{"formula": "tetragonal RuCoAl2", "sg": "P4/mmm, No. 123", "case": "at 3 gigapascals", "xc": "PET-OMat-S (machine-learned potential)", "min. optical phonon freq. at Γ (imag. as negative) [cm^-1]": 180.2}
{"formula": "tetragonal LaGeGa", "sg": "I-4m2, No. 119", "xc": "MACE-MPA-0 (machine-learned potential)", "min. optical phonon freq. at Γ (imag. as negative) [cm^-1]": -30.85}